First-principles data

We ran harmonic transition-state theory on rev-vdW-DF2 on dissociation of adsorbed Si₃H₈ into SiH₃SiHSiH₃* and H* on Si-terminated WSi₂(112) (tetragonal phase) bearing 4.8 CH₃ per nm² (slab area 1.24 × 10⁻¹⁴ cm² per cell) (remark: this method missed its lab check on clean surfaces' barriers; the layer rearranges into a higher form than its reference, and a lower one may exist; the barrier may be too high, as the path starts above the reactants' lowest state; the surface itself rearranges) and found that its log10 of the backward rate constant in s⁻¹ (300 °C, per site at unit coverages) is 3.0.

We ran harmonic transition-state theory on rev-vdW-DF2 on the surface reaction CH₃CH₂I* → CH₂CH₂I* + H* on the (0001) face of ruthenium at an initial methylcyclopentadienyl (MeCp) coverage of 1.9 nm⁻² (slab area 1.59 × 10⁻¹⁴ cm² per cell) (remark: this method missed its lab check on clean surfaces' barriers; an adsorbed state may be short-lived; the saddle is mainly another motion than the bond's breaking; further bonds break past the saddle) and found that its log10 of the backward rate constant in s⁻¹ (300 °C, per site at unit coverages) is 13.1.